Simulation summary

[r2SCAN meta-GGA] Ti6PtTe2 (P-62m): electronic density of states near the Fermi level (within about 0.2 eV) = 0.633 states/eV per atom
[r2SCAN meta-GGA] Ba4SiGe (R-3m), (11-20) surface, 5.5 Å film: conduction band minimum below the vacuum level = 1.98 eV
[r2SCAN meta-GGA] baddeleyite titanium(IV) oxide, In-on-Ti substitution, 1 in 8: cell parameter a = 4.878 Å, b-axis lattice constant = 4.900 Å, cell parameter along the c axis = 5.102 Å, avg. dopant–NN distance (7 neighbors) = 2.169 Å, relative variation of the volume per atom = 3.624 %
[optB88-vdW] MnNi5 (P-62m), (10-10) face, 7.4 Å film: WF = 4.21 eV
[r2SCAN meta-GGA] Mg3Y3Ir2Au, film with its surfaces parallel to the (10-10) planes, about 13 Å thick (on the ordered crystal's own axes): WF = 2.98 eV
[HSE06+D3(BJ)] MgCd2SnO4 (Amm2), neutral Mg interstitial, 32-atom cell (remark: doubtful: a label or description may not fit the structure that was computed): theoretical maximum gap around the Fermi energy = 0.591 eV
[GGA-PBEsol] Sc4BBi2 (I4/mmm), (001) face, 22.4 Å film: surface energy per unit area = 0.57 J m-2
[GGA-PBEsol] Hf2TaIr (P4/mmm), (110) face, 9.2 Å film: surface energy per unit area = 2.09 J m-2
[MACE-MPA-0 (machine-learned potential)] V3Mo3Al (P-1): Voigt–Reuss–Hill shear modulus = 79.06 GPa, aggregate Young's modulus Y (VRH) = 212.4 GPa, ν_H = 0.344, longitudinal acoustic velocity (polycrystalline average) = 6.604 km/s, aggregate shear-wave velocity V_S = 3.224 km/s, Debye temperature derived from elastic moduli = 441.3 K
[revTPSS] CaB2C2 (I4/mcm), (100) face, 5.3 Å film: valence band maximum below the vacuum level = 4.69 eV
[GGA-PBEsol] La4Ni4FeRu3Al8 (I-42m): V/N = 17.7 Å3/atom
[r2SCAN+SOC] MgPd8 (I4/mmm), (100) face, 12.4 Å film: electronic density of states near the Fermi level (within about 0.2 eV) = 1.304 states/eV per atom
[optPBE-vdW] CuMn2InSe4 (I-42m), neutral Cu-on-Se antisite, 32-atom cell, from the pure elements (remark: doubtful: it includes the strain energy of another functional's geometry): formation energy = 2.31 eV
[HSE06 hybrid DFT] HfPd2Au6, film with its surfaces parallel to the (100) planes, about 12 Å thick (on the ordered crystal's own axes), with Hg for the outermost Au: theoretical VBM–CBM gap = 0.00 eV
[r2SCAN+SOC] Pt2Al3 (P-3m1), Sc substituting for Al (6-fold site), 1 in 18 (remark: doubtful: it includes the strain energy of another functional's geometry): ΔE_sub = 0.09 eV
[r2SCAN meta-GGA] Pd2Si (P4/nmm), (100) surface, 5.6 Å film: theoretical VBM–CBM gap = 0.00 eV; vs experiment: bulk Pd2Si (P-62m): band gap 0 eV (a metal, no gap)
[rMS-RPBEl] In3Ga2AsSb4 (P1), Pb-on-In substitution (next to 1 As and 3 Sb), 1 in 9: theoretical ε(lowest unoccupied) − ε(highest occupied) = 0.000 eV
[HSE06 hybrid DFT] Lu5ScIrO12 (P1): theoretical VBM–CBM gap = 2.02 eV
[r2SCAN meta-GGA] Nb2RhAu2 (Immm): cell parameter a = 2.862 Å, b-axis lattice constant = 4.042 Å, cell parameter along the c axis = 14.36 Å
[mBEEF] RuWO5 (Pmma), (100) surface, 9.6 Å film: electronic density of states near the Fermi level (within about 0.2 eV) = 0.326 states/eV per atom
[GGA-PBEsol] AgCo2NiF8 (Cmmm), (010) face, 10.2 Å film (remark: not the ground state): magnetization M = 0.75 Bohr magnetons per atom
[r2SCAN meta-GGA] Ta7Rh6 (R-3m), (10-11) face, 8.8 Å film: ⟨d_NN⟩ = 2.609 Å, vertical distance between the film's topmost and bottommost nuclei = 8.184 Å, shortest interatomic distance = 2.534 Å
[GGA-PBEsol] Y3PSb2 (I4/mmm), (100) surface, 8.4 Å film: electronic density of states near the Fermi level (within about 0.2 eV) = 0.322 states/eV per atom
[OFR2] Ca3Mg2Au3 (P-31m), neutral Ca-on-Au antisite defect, 48-atom cell: electronic density of states near the Fermi level (within about 0.4 eV) = 0.544 states/eV per atom
[optB86b-vdW] BiTe2 (C2/m), sheet, 1 layer (remark: doubtful: it includes the strain energy of another functional's geometry): ΔH_f = 0.04 eV/atom
[HISS] GaAl4PSb4 (Imm2), (100) face, 8.5 Å film: conduction band minimum below the vacuum level = 3.98 eV
[PET-MAD-S 1.6+D3(BJ) (machine-learned potential)] In5Ga3Se4S4 (P1), neutral Se vacancy (site 4 of 4), 32-atom cell, from the pure elements: formation energy = 2.45 eV
[r2SCAN meta-GGA] Mg4Zn2Cd2TeSSe6 (Cm): V/N = 26.3 Å3/atom
[HSE12s] Ga2Sn2Bi (P4/mbm), (100) face, 8.6 Å film (remark: doubtful: it includes the strain energy of another functional's geometry): surface energy per unit area = 0.38 J m-2
[HISS] Sn4S5 (I4/m), neutral S vacancy (5-fold site), 36-atom cell: electronic density of states near the Fermi level (within about 0.4 eV) = 0.029 states/eV per atom
[HISS] Nb3VMo2Si4 (Amm2): electronic density of states near the Fermi level (within about 0.4 eV) = 0.393 states/eV per atom, alloy formation enthalpy from the P4/mbm parent compounds Nb2MoSi2 and V2MoSi2 = 16.36 meV/atom
[vdW-DF-cx] K2SiP2 (Ibam), Ge substituting for Si, 1 in 6: theoretical maximum gap around the Fermi energy = 1.149 eV, theoretical ε(lowest unoccupied) − ε(highest occupied) = 1.149 eV